Relaxed structures from a DFT study of Ga on Si's site at the Si core of the 30° Shockley partial in SiC (F-43m)

They can include metastable forms and reference structures, such as a clean host or a free molecule. Learned potentials proposed many of the starting structures, and made any amorphous part.

The defect in the perfect supercell (C288GaSi287, charge -1), relaxed in r2SCAN:
576
Lattice="16.0065 -15.0911 0 16.0065 15.0911 0 0 0 12.3218" pbc="T T T"
C 16.007 -13.205 0
Si 17.784 -12.577 0
C 12.449 -10.687 0
C 17.783 -10.691 0
Si 14.227 -10.06 0
Si 19.562 -10.061 0
C 8.892 -8.173 0
C 14.227 -8.174 0
C 19.558 -8.177 0.001
Si 10.671 -7.545 0
Si 16.006 -7.546 0
C 10.671 -5.658 0
C 16.004 -5.66 0
C 21.322 -5.66 0.01
Si 7.114 -5.03 0
Si 12.449 -5.03 0
Si 17.784 -5.032 0.001
C 7.115 -3.143 0
C 12.449 -3.144 0
C 17.784 -3.145 0
C 23.12 -3.144 0
C 28.456 -3.145 -0.001
Si 3.556 -2.515 0
Si 8.893 -2.514 0
Si 14.229 -2.516 0
Si 19.566 -2.517 0
C 3.557 -0.629 0
C 8.893 -0.629 0
C 14.229 -0.63 0
C 19.564 -0.629 0
C 24.893 -0.609 0.01
C 30.236 -0.628 0
Si 5.335 0 0
Si 10.671 0.001 0
Si 16.008 -0.001 0
Si 21.345 -0.002 0
C 5.335 1.885 0
C 10.672 1.885 0
C 16.007 1.885 0
C 21.342 1.887 0
C 26.677 1.892 0.001
Si 7.115 2.517 0
Si 12.45 2.516 0
Si 17.786 2.515 0
Si 23.121 2.517 0.001
Si 28.456 2.516 0
C 7.114 4.399 0
C 12.451 4.399 0
C 17.786 4.401 0
C 23.12 4.405 0
Si 8.894 5.037 -0.001
Si 14.227 5.032 0
Si 19.564 5.03 0
Si 24.898 5.032 0
C 8.893 6.917 -0.001
C 14.23 6.915 0
C 19.565 6.917 0
Si 16.005 7.546 0
Si 21.342 7.546 0
Si 10.68 7.551 0.013
C 16.01 9.432 0
C 21.343 9.433 0
Si 12.447 10.051 0.013
Si 17.784 10.06 0
C 17.786 11.947 0
Si 14.222 12.572 -0.001
Si 16.005 15.09 0
C 10.724 9.394 0.089
Si 15.116 -12.577 1.54
C 15.116 -10.69 1.54
C 20.452 -10.69 1.54
Si 11.559 -10.06 1.54
Si 16.895 -10.061 1.54
C 11.559 -8.173 1.54
C 16.893 -8.175 1.541
C 22.23 -8.174 1.54
Si 8.003 -7.545 1.54
Si 13.338 -7.546 1.54
Si 18.672 -7.545 1.54
C 8.004 -5.658 1.54
C 13.337 -5.659 1.54
C 18.666 -5.66 1.544
C 24.01 -5.658 1.539
Si 9.782 -5.03 1.54
Si 15.116 -5.031 1.54
Si 20.446 -5.032 1.542
Si 25.802 -5.04 1.541
C 4.447 -3.144 1.54
C 9.782 -3.144 1.54
C 15.117 -3.145 1.54
C 20.451 -3.143 1.542
C 25.787 -3.144 1.539
Si 6.225 -2.514 1.54
Si 11.56 -2.515 1.54
Si 16.897 -2.516 1.54
Si 22.235 -2.518 1.536
Si 27.564 -2.52 1.536
C 0.89 -0.629 1.54
C 6.225 -0.629 1.54
C 11.561 -0.63 1.54
C 16.896 -0.63 1.54
C 22.23 -0.627 1.542
C 27.566 -0.628 1.54
Si 2.667 0 1.54
Si 8.004 0.001 1.54
Si 13.34 -0.001 1.54
Si 18.676 -0.001 1.54
Si 24.009 0.006 1.542
Si 29.343 -0.002 1.539
C 2.668 1.886 1.54
C 8.004 1.885 1.54
C 13.34 1.884 1.54
C 18.674 1.886 1.54
C 24.007 1.894 1.544
C 29.345 1.887 1.54
Si 4.447 2.516 1.54
Si 9.782 2.517 1.54
Si 15.118 2.515 1.54
Si 20.453 2.515 1.54
Si 25.787 2.517 1.54
C 9.783 4.399 1.54
C 15.119 4.4 1.54
C 20.453 4.402 1.54
C 25.787 4.404 1.541
Si 6.226 5.033 1.539
Si 11.564 5.026 1.545
Si 16.896 5.03 1.54
Si 22.231 5.032 1.54
C 16.898 6.916 1.54
C 22.232 6.918 1.54
Si 8.007 7.55 1.536
Si 13.34 7.545 1.543
Si 18.674 7.546 1.54
C 18.677 9.432 1.54
Si 15.123 10.059 1.545
Si 20.453 10.061 1.54
C 15.12 11.947 1.54
Si 16.894 12.575 1.54
C 11.569 6.898 1.55
C 13.359 9.43 1.55
C 16.006 -13.205 3.08
Si 17.785 -12.576 3.08
C 12.448 -10.689 3.081
C 17.784 -10.69 3.08
Si 14.227 -10.062 3.08
Si 19.564 -10.06 3.08
C 8.892 -8.173 3.081
C 14.226 -8.175 3.081
C 19.562 -8.174 3.081
Si 10.67 -7.545 3.081
Si 16.005 -7.546 3.081
Si 21.344 -7.544 3.079
C 10.67 -5.659 3.08
C 16.003 -5.66 3.082
C 21.34 -5.658 3.081
Si 7.114 -5.029 3.08
Si 12.449 -5.03 3.08
Si 17.782 -5.031 3.082
Si 23.124 -5.032 3.076
C 7.115 -3.143 3.08
C 12.449 -3.145 3.08
C 17.784 -3.144 3.081
C 23.12 -3.143 3.08
C 28.457 -3.145 3.08
Si 3.557 -2.515 3.08
Si 8.893 -2.514 3.08
Si 14.228 -2.516 3.08
Si 19.565 -2.516 3.08
Si 24.901 -2.518 3.076
C 3.558 -0.628 3.081
C 8.893 -0.629 3.081
C 14.229 -0.631 3.08
C 19.562 -0.628 3.081
C 24.897 -0.627 3.081
C 30.235 -0.629 3.08
Si -0.002 -0.001 3.08
Si 5.336 0.001 3.08
Si 10.672 0 3.08
Si 16.007 -0.001 3.08
Si 21.343 -0.001 3.08
Si 26.676 -0.003 3.079
C 5.336 1.887 3.08
C 10.672 1.884 3.081
C 16.007 1.885 3.08
C 21.341 1.888 3.081
C 26.677 1.887 3.081
Si 7.115 2.517 3.08
Si 12.452 2.512 3.082
Si 17.786 2.515 3.08
Si 23.119 2.518 3.082
Si 28.455 2.514 3.08
C 7.115 4.402 3.08
C 12.454 4.393 3.083
C 17.786 4.401 3.08
C 23.119 4.405 3.082
Si 8.895 5.033 3.08
Si 14.23 5.029 3.081
Si 19.564 5.031 3.08
Si 24.898 5.031 3.081
C 8.894 6.916 3.08
C 14.234 6.913 3.082
C 19.565 6.917 3.08
Si 10.676 7.545 3.081
Si 16.009 7.545 3.081
Si 21.342 7.547 3.08
C 10.673 9.431 3.094
C 16.016 9.431 3.083
C 21.344 9.433 3.08
Si 12.451 10.056 3.081
Si 17.788 10.06 3.082
C 17.787 11.947 3.081
Si 14.226 12.573 3.08
Si 15.116 -12.577 4.621
C 15.116 -10.69 4.621
C 20.453 -10.689 4.621
Si 11.559 -10.061 4.621
Si 16.895 -10.061 4.621
C 11.559 -8.174 4.621
C 16.894 -8.175 4.621
C 22.231 -8.174 4.621
Si 8.003 -7.544 4.621
Si 13.337 -7.546 4.621
Si 18.675 -7.545 4.621
C 8.004 -5.658 4.621
C 13.336 -5.66 4.621
C 18.672 -5.659 4.621
C 24.009 -5.658 4.62
Si 9.781 -5.03 4.621
Si 15.115 -5.031 4.621
Si 20.454 -5.031 4.621
Si 25.792 -5.033 4.621
C 4.448 -3.143 4.621
C 9.782 -3.144 4.621
C 15.116 -3.145 4.621
C 20.452 -3.144 4.621
C 25.787 -3.143 4.62
Si 6.225 -2.514 4.621
Si 11.56 -2.515 4.621
Si 16.896 -2.516 4.621
Si 22.234 -2.517 4.621
Si 27.565 -2.519 4.621
C 0.89 -0.629 4.621
C 6.226 -0.628 4.621
C 11.561 -0.63 4.621
C 16.895 -0.629 4.621
C 22.23 -0.628 4.621
C 27.566 -0.629 4.621
Si 2.667 0 4.621
Si 8.004 0.001 4.621
Si 13.34 -0.002 4.621
Si 18.675 0 4.621
Si 24.01 -0.002 4.621
Si 29.343 -0.002 4.621
C 2.668 1.886 4.621
C 8.004 1.886 4.621
C 13.341 1.88 4.621
C 18.674 1.886 4.621
C 24.008 1.888 4.621
C 29.345 1.886 4.621
Si 4.447 2.517 4.621
Si 9.783 2.517 4.621
Si 15.118 2.513 4.621
Si 20.453 2.515 4.621
Si 25.787 2.514 4.621
C 9.783 4.4 4.621
C 15.121 4.398 4.621
C 20.453 4.403 4.621
C 25.787 4.403 4.621
Si 6.226 5.033 4.621
Si 11.564 5.029 4.621
Si 16.897 5.03 4.621
Si 22.23 5.033 4.621
C 11.565 6.912 4.621
C 16.9 6.915 4.621
C 22.231 6.919 4.621
Si 8.006 7.548 4.621
Si 13.341 7.544 4.621
Si 18.676 7.546 4.621
C 13.345 9.43 4.621
C 18.681 9.432 4.621
Si 15.12 10.059 4.621
Si 20.455 10.061 4.621
C 15.119 11.946 4.621
Si 16.895 12.575 4.621
C 10.673 9.431 6.147
C 16.006 -13.205 6.161
Si 17.785 -12.576 6.161
C 12.448 -10.689 6.161
C 17.784 -10.69 6.161
Si 14.227 -10.062 6.161
Si 19.564 -10.06 6.161
C 8.892 -8.173 6.161
C 14.226 -8.175 6.161
C 19.562 -8.174 6.161
Si 10.67 -7.545 6.161
Si 16.005 -7.546 6.161
Si 21.344 -7.544 6.162
C 10.67 -5.659 6.161
C 16.003 -5.66 6.16
C 21.34 -5.659 6.16
Si 7.114 -5.029 6.161
Si 12.449 -5.03 6.161
Si 17.782 -5.031 6.16
Si 23.124 -5.032 6.165
C 7.115 -3.143 6.161
C 12.449 -3.145 6.161
C 17.783 -3.144 6.16
C 23.12 -3.143 6.161
C 28.457 -3.145 6.161
Si 3.557 -2.515 6.161
Si 8.893 -2.514 6.161
Si 14.228 -2.516 6.161
Si 19.565 -2.516 6.161
Si 24.901 -2.518 6.165
C 3.558 -0.628 6.161
C 8.893 -0.629 6.161
C 14.229 -0.631 6.161
C 19.562 -0.628 6.16
C 24.897 -0.627 6.16
C 30.235 -0.629 6.161
Si -0.002 -0.001 6.161
Si 5.336 0.001 6.161
Si 10.672 0 6.161
Si 16.007 -0.001 6.161
Si 21.343 -0.001 6.161
Si 26.676 -0.003 6.162
C 5.336 1.887 6.161
C 10.672 1.884 6.161
C 16.007 1.885 6.161
C 21.341 1.888 6.16
C 26.677 1.887 6.161
Si 7.115 2.517 6.161
Si 12.452 2.512 6.16
Si 17.786 2.515 6.161
Si 23.119 2.518 6.16
Si 28.455 2.514 6.161
C 7.115 4.402 6.161
C 12.454 4.393 6.158
C 17.786 4.401 6.161
C 23.119 4.405 6.16
Si 8.895 5.033 6.162
Si 14.23 5.029 6.16
Si 19.564 5.031 6.161
Si 24.898 5.031 6.161
C 8.894 6.917 6.161
C 14.234 6.913 6.159
C 19.565 6.917 6.161
Si 10.676 7.545 6.16
Si 16.009 7.545 6.16
Si 21.342 7.547 6.161
C 16.016 9.431 6.158
C 21.344 9.433 6.161
Si 12.451 10.056 6.16
Si 17.788 10.06 6.16
C 17.787 11.947 6.161
Si 14.226 12.573 6.162
Si 15.116 -12.577 7.702
C 15.116 -10.69 7.701
C 20.452 -10.69 7.701
Si 11.559 -10.06 7.701
Si 16.895 -10.061 7.701
C 11.559 -8.173 7.701
C 16.893 -8.175 7.7
C 22.23 -8.174 7.702
Si 8.003 -7.545 7.701
Si 13.338 -7.546 7.701
Si 18.672 -7.545 7.701
C 8.004 -5.658 7.701
C 13.337 -5.659 7.701
C 18.666 -5.66 7.697
C 24.01 -5.658 7.702
Si 9.782 -5.03 7.701
Si 15.116 -5.031 7.701
Si 20.446 -5.032 7.699
Si 25.802 -5.04 7.7
C 4.447 -3.144 7.701
C 9.782 -3.144 7.701
C 15.117 -3.145 7.701
C 20.451 -3.144 7.7
C 25.787 -3.144 7.702
Si 6.225 -2.514 7.701
Si 11.56 -2.515 7.701
Si 16.897 -2.516 7.701
Si 22.235 -2.518 7.705
Si 27.564 -2.52 7.705
C 0.89 -0.629 7.701
C 6.225 -0.629 7.701
C 11.561 -0.63 7.701
C 16.896 -0.63 7.701
C 22.23 -0.627 7.7
C 27.566 -0.628 7.702
Si 2.667 0 7.701
Si 8.004 0.001 7.701
Si 13.34 -0.001 7.702
Si 18.676 -0.001 7.702
Si 24.009 0.006 7.699
Si 29.343 -0.002 7.702
C 2.668 1.886 7.701
C 8.004 1.885 7.701
C 13.34 1.884 7.702
C 18.674 1.886 7.701
C 24.007 1.894 7.697
C 29.345 1.887 7.701
Si 4.447 2.516 7.701
Si 9.783 2.517 7.701
Si 15.118 2.515 7.702
Si 20.453 2.515 7.701
Si 25.787 2.517 7.701
C 9.783 4.399 7.701
C 15.119 4.4 7.702
C 20.453 4.402 7.701
C 25.787 4.404 7.7
Si 6.226 5.033 7.702
Si 11.564 5.026 7.697
Si 16.896 5.03 7.702
Si 22.231 5.032 7.701
C 11.569 6.898 7.691
C 16.898 6.916 7.702
C 22.231 6.918 7.701
Si 13.34 7.545 7.698
Si 18.674 7.546 7.702
Si 8.007 7.55 7.705
C 13.359 9.43 7.691
C 18.677 9.432 7.702
Si 15.123 10.059 7.697
Si 20.453 10.061 7.702
C 15.12 11.947 7.701
Si 16.894 12.575 7.701
C 16.007 -13.205 9.241
Si 17.784 -12.577 9.242
C 12.449 -10.687 9.241
C 17.783 -10.691 9.241
Si 14.227 -10.06 9.241
Si 19.562 -10.061 9.242
C 8.892 -8.173 9.241
C 14.227 -8.174 9.241
C 19.558 -8.177 9.241
Si 10.671 -7.545 9.241
Si 16.006 -7.546 9.241
Si 21.339 -7.545 9.243
C 10.671 -5.659 9.241
C 16.003 -5.66 9.241
C 21.322 -5.66 9.231
Si 7.114 -5.03 9.242
Si 12.449 -5.03 9.241
Si 17.784 -5.032 9.241
C 7.115 -3.144 9.242
C 12.449 -3.144 9.242
C 17.784 -3.145 9.241
C 23.12 -3.144 9.241
C 28.456 -3.145 9.242
Si 3.556 -2.515 9.242
Si 8.893 -2.514 9.242
Si 14.229 -2.516 9.242
Si 19.566 -2.517 9.242
C 3.557 -0.629 9.241
C 8.893 -0.629 9.241
C 14.229 -0.63 9.242
C 19.564 -0.629 9.241
C 24.893 -0.609 9.232
C 30.236 -0.628 9.241
Si 5.335 0.001 9.241
Si 10.671 0.001 9.242
Si 16.008 -0.001 9.242
Si 21.345 -0.002 9.242
Si 26.676 0.003 9.243
C 5.335 1.885 9.241
C 10.672 1.885 9.242
C 16.007 1.885 9.242
C 21.342 1.887 9.241
C 26.677 1.892 9.241
Si 7.115 2.517 9.241
Si 12.45 2.516 9.242
Si 17.786 2.515 9.242
Si 23.121 2.517 9.241
Si 28.456 2.516 9.242
C 7.114 4.399 9.241
C 12.451 4.398 9.241
C 17.786 4.401 9.242
C 23.12 4.405 9.241
Si 8.894 5.037 9.242
Si 14.227 5.032 9.241
Si 19.564 5.03 9.242
Si 24.898 5.032 9.241
C 8.893 6.917 9.242
C 14.23 6.915 9.241
C 19.565 6.917 9.242
Si 16.005 7.546 9.241
Si 21.342 7.546 9.242
Si 10.68 7.552 9.229
C 10.724 9.394 9.152
C 16.01 9.432 9.241
C 21.343 9.433 9.242
Si 12.446 10.051 9.229
Si 17.784 10.06 9.242
C 17.786 11.947 9.242
Si 14.222 12.572 9.242
Si 16.005 15.09 9.241
Si 23.111 -5.04 9.251
Si 24.904 -2.503 9.251
Si 15.118 -12.574 10.782
C 15.117 -10.687 10.782
C 20.448 -10.696 10.782
Si 11.56 -10.06 10.782
Si 16.895 -10.06 10.782
C 11.56 -8.173 10.782
C 16.893 -8.175 10.782
C 22.217 -8.192 10.782
Si 8.003 -7.545 10.782
Si 13.338 -7.545 10.782
Si 18.673 -7.546 10.782
Si 23.995 -7.539 10.781
C 8.004 -5.658 10.782
C 13.338 -5.659 10.782
C 18.668 -5.66 10.782
C 23.904 -5.696 10.781
Si 9.782 -5.03 10.782
Si 15.117 -5.031 10.782
Si 20.451 -5.034 10.781
Ga 25.788 -5.03 10.782
C 4.447 -3.144 10.782
C 9.782 -3.144 10.782
C 15.117 -3.145 10.782
C 20.452 -3.145 10.782
C 25.788 -3.032 10.781
Si 6.225 -2.514 10.782
Si 11.561 -2.515 10.782
Si 16.897 -2.516 10.782
Si 22.237 -2.519 10.781
Si 27.555 -2.503 10.782
C 0.889 -0.63 10.782
C 6.225 -0.629 10.782
C 11.561 -0.63 10.782
C 16.896 -0.63 10.782
C 22.231 -0.628 10.782
C 27.578 -0.61 10.782
Si 2.666 -0.001 10.782
Si 8.003 0.001 10.782
Si 13.34 0 10.782
Si 18.676 -0.001 10.782
Si 24.012 0.003 10.781
Si 29.347 0.006 10.782
C 2.666 1.884 10.782
C 8.004 1.886 10.782
C 13.34 1.884 10.782
C 18.675 1.886 10.782
C 24.008 1.893 10.782
C 29.349 1.893 10.782
Si 4.444 2.513 10.782
Si 9.782 2.518 10.782
Si 15.118 2.516 10.782
Si 20.454 2.515 10.782
Si 25.788 2.517 10.782
C 9.782 4.401 10.782
C 15.118 4.401 10.782
C 20.453 4.402 10.782
C 25.788 4.405 10.782
Si 6.22 5.027 10.782
Si 11.56 5.036 10.781
Si 16.895 5.031 10.782
Si 22.231 5.031 10.782
C 11.561 6.916 10.782
C 16.897 6.916 10.782
C 22.232 6.918 10.782
Si 13.334 7.549 10.781
Si 18.674 7.546 10.782
C 13.339 9.432 10.782
C 18.677 9.432 10.782
Si 15.111 10.059 10.781
Si 20.453 10.061 10.782
C 15.118 11.947 10.782
Si 16.893 12.574 10.782
Si 21.339 -7.545 12.32
Si 23.111 -5.04 12.312
Si 24.904 -2.503 12.312
Si 26.676 0.003 12.32
